compound  system  functional  remark  length of the shortest ruthenium–hydrogen bond [Å]  longest Ru–H bond [Å]  shortest Ru–Ru bond length [Å]  upper end of the Ru–Ru bond-length range [Å]  bond length between surface Ru and adsorbate Hf [Å]
H/Ru(0001) (1 ML, fcc hollow)  surface Ru atom (bonded to 2 H and 9 Ru, and to Hf of the adsorbate; level with the adsorbate-free surface's top heavy atom; one of 2 alike) beside intact adsorbed Hf(NMe2)4, θ = 0.99 nm⁻²  r2SCAN+rVV10  partly dissociated, with a bond stretched by over 18%; a bond of the surface opens  1.78  1.80  2.63  2.73  3.09